First-principles data

1. kojonenite (Pd₇SnTe₂): r2SCAN meta-GGA absorptive part of the interband relative permittivity at 0.5 eV 95, absorptive part of the interband relative permittivity at 0.75 eV 52, absorptive part of the interband relative permittivity at 1 eV 36, absorptive part of the interband relative permittivity at 1.25 eV 28, absorptive part of the interband relative permittivity at 1.5 eV 19, absorptive part of the interband relative permittivity at 2 eV 11
2. LaAgIn2 (Cmcm): r2SCAN meta-GGA principal EFG component Vzz at the In site 4.30 ×10²¹ V/m², EFG asymmetry (In) 0.34, magnitude of CQ(In) 80.2 MHz, highest zero-field quadrupole resonance frequency of the In nuclei 13.2 MHz
3. CoPt2 (Cmcm): r2SCAN meta-GGA nearest-neighbour bond length d(Co–Pt) 2.64 Å
4. SrMg5P4 (P-3m1): r2SCAN+SOC spin splitting of the valence band 0.00 meV, coefficient α of the SOC-induced valence-band spin splitting 0.00 eV Å, SOC-induced conduction-band spin splitting 0.00 meV, SOC-induced spin-splitting parameter α (conduction band) 0.00 eV Å
5. Cu₂EuF₂S₂Sr (P4mm): r2SCAN meta-GGA VBM offset between the two spin channels 1.55 eV, width of the fully spin-polarized energy window above the CBM 0.19 eV
6. tungsten sulfide tetrachloride (WSCl₄) (P1̄): r2SCAN+U+rVV10 n(W 5d) per atom summed over filled states 4.3, n(S 3p) per atom summed over filled states 4.1, S 3p-band center vs. VBM (occupied states) -1.70 eV, n(Cl 3p) per atom summed over filled states 5.3, Cl 3p-band center vs. VBM (occupied states) -1.98 eV
7. F₆K₂MoTl (P2₁/c): r2SCAN+U shifted to the HSE06 gap n∞ 1.61, high-frequency dielectric constant 2.61, n at 589 nm 1.64, static electronic birefringence 0.008, optical anisotropy Δn (589 nm) 0.009, V-number 32
8. CoCsScSe₃ (Cmcm): r2SCAN+rVV10 principal EFG component Vzz at the Cs site 7.72 ×10²¹ V/m², EFG asymmetry (Cs) 0.53, magnitude of CQ(Cs) 0.640 MHz, highest zero-field quadrupole resonance frequency of the Cs nuclei 0.133 MHz, principal EFG component Vzz at the Co site -0.82 ×10²¹ V/m², EFG asymmetry (Co) 0.71
9. CaAu2ZnGa2 (P-3m1): r2SCAN meta-GGA n(Ga 4p) per atom summed over filled states 2.8, gallium 4p band centre (filled states only, Fermi level at zero) -3.26 eV
10. Ca₂Rh₂Sn (P4/mbm): r2SCAN meta-GGA absorptive part of the interband relative permittivity at 3 eV 13, absorptive part of the interband relative permittivity at 5 eV 4.7
11. ordered Hf₀.₅Ti₀.₅F₃ (R3̄m): HSE06 hybrid DFT max abs(m) in Ti atomic spheres 1.42 μ_B
12. TiCuAuIn (F-43m): r2SCAN meta-GGA reflectivity (450 nm) 48 %, reflectivity (550 nm) 39 %, reflectivity (633 nm) 43 %, reflectivity (650 nm) 44 %